| compound | symmetry | case | method | remark | result |
|---|---|---|---|---|---|
| Ru(0001) bearing 6.0 terrace Cl per nm² | - | etch step *RuOCl + *Cl → RuOCl2(g) (the Ru is an adatom, and takes Cl from the terrace), 1.01 nm² cell | rev-vdW-DF2//r2SCAN+rVV10 | not checked against measurements; its electronic state is in doubt | reaction energy to the adsorbed products, before desorption -0.05 eV |
| the reaction SiClCH3* → SiCH3* + Cl* on Co(0001) | - | - | rev-vdW-DF2 | - | TS Si···Cl distance (bond cleavage) 2.45 Å; magnitude of the TS imaginary frequency with the slab atoms held fixed 74 cm^-1; net Bader charge on the adsorbate in the activated complex 0.07 e; zero-point energy contribution to the forward activation barrier -0.01 eV |
| gas-phase dissociative ionization e⁻ + AlMe2I → AlMe2⁺ + I + 2 e⁻ | - | - | CCSD(T)//ωB97X-D3(BJ) | not checked against measurements | 0 K thermochemical threshold energy 9.90 eV |
| t-ZrO$_2$:B (P42/nmc) with 6.25% B on the cation sublattice and 1.56% charge-compensating V_O on the O sublattice | - | stress-free, one quasi-random Zr30B2O63 cell | r2SCAN+rVV10 | the tetragonal cell is distorted, and is tetragonal only on average | effective coordination number (ECN) of B 3.0; d$_{mean}$(B), bond length 1.396 Å; effective coordination number (ECN) of Zr 6.5; d$_{mean}$(Zr), bond length 2.141 Å; effective coordination number (ECN) of O 3.1; d$_{mean}$(O), bond length 2.068 Å |
| amorphous phase of In-Ga-Zn-O with 2:2:1 cation stoichiometry | - | O atom (of a hydroxyl; neighbours Ga at 1.92 Å (which has 5 O), Zn at 2.00 Å (4 O); H at 0.995 Å; 1.0 Å from the defect) at interstitial H (charge +1; as a hydroxyl; nearest metals Ga at 2.3 Å, Zn at 2.5 Å, Zn at 2.9 Å, In at 3.0 Å and In at 3.1 Å) | HSE06 ΔSCF on r2SCAN geometries | a learned potential made the glass; without the cell's charged background, about 0.2 eV higher per unit of positive charge | XPS chemical shift ΔE$_b$ of the O 1s level relative to its mean in the defect-free film 1.48 eV |
| amorphous Al$_2$O$_3$ with a surface fluorine density of 7.2 nm⁻² | - | F atom (bonded to Al of the surface) of intact adsorbed ClF3, coverage 0.90 per nm² | r2SCAN+rVV10 | one small patch, and a learned potential made the glass; the surface is metastable, as it has a lower form; partly dissociated, with a bond stretched by over 18%; a bond of the surface opens | adsorbate–surface F–Al bond length 1.78 Å; height along the surface normal, measured from the adsorbate-free slab's topmost heavy atom 0.1 Å |
| perovskite-type LaGaO$_3$ | - | stress-free, space group Pnma, pseudocubic axes a ≤ b ≤ c | r2SCAN+rVV10 | this method missed its lab check | soft-mode frequency (E ∥ a) 162 cm^-1; b-axis soft-mode frequency 152 cm^-1; frequency of the c-polarised soft phonon 152 cm^-1; Δε$_{soft}$/ε$_{ion}$ along a 0.41; soft-mode dielectric strength normalised to the sum over all polar phonons (E ∥ b) 0.31; relative weight of the soft mode in the phonon part of the permittivity (E ∥ c) 0.31 |
| amorphous In-Ga oxide (In:Ga = 3:1) | - | Ga atom (bonded to 4 O; 3.62 Å from the defect) at interstitial H (charge -1; as a hydroxyl; nearest metals In at 2.4 Å, In at 2.5 Å, In at 2.6 Å, Ga at 2.9 Å and In at 2.9 Å) | HSE06 on r2SCAN geometries | such values missed their lab check; a learned potential made the glass; it may ionize in a larger cell; metals trap two of the electrons, and in HSE06 such forms are almost never as stable as charge +1 | ⁷¹Ga quadrupolar coupling constant C_Q 23.8 MHz |
| Ir | Fm$\bar{3}$m | in uniaxial strain normal to (100), lateral lattice held | r2SCAN | past the first instability in r2SCAN | length of the most stretched Ir–Ir bond at 30% tensile strain 3.152 Å |
| the gas-phase reaction Al(CH3CH(CH2)CH3)2(CH3O) → Al(CH3CH(CH2)CH3)(CH3CHCH2)(CH3O) + CH3 | - | - | r2SCAN-D4//PBE0-D3(BJ) | not checked against measurements | 298 K enthalpy of reaction 291.1 kJ/mol |
| alpha-Ti | P63/mmc | Si migration by the vacancy mechanism, path: the lowest for long-range travel within one plane, on Ti's site, paired with a vacancy of Ti | RPBE | - | diffusion barrier 1.04 eV |
| aqueous cleavage of the Si-N bond of Si(NH2)2(OH)-NHSiH3 (a cluster model of silicon nitride) by H2O2 (keeping its O-O bond) | - | 3 further explicit waters, etchant at 1 mol/L, associative path | ωB97M-V/SMD//B3LYP-D4 | this method missed its lab check | ΔE$_{elec}$ of the reactant complex vs. separated reactants -49.7 kJ/mol; relative electronic energy of TS1 (Si–O bond forming, separated reactants = 0) 4.7 kJ/mol; electronic energy of formation of the first intermediate (adduct) from the isolated reactants -82.7 kJ/mol; second-step (H transfer) transition-state electronic energy relative to the reactants at infinite separation -32.4 kJ/mol; electronic energy change on forming the second intermediate (an adduct) from the isolated reactants -39.9 kJ/mol; TS3 electronic energy (H transfer, vs. free reactants) -20.3 kJ/mol |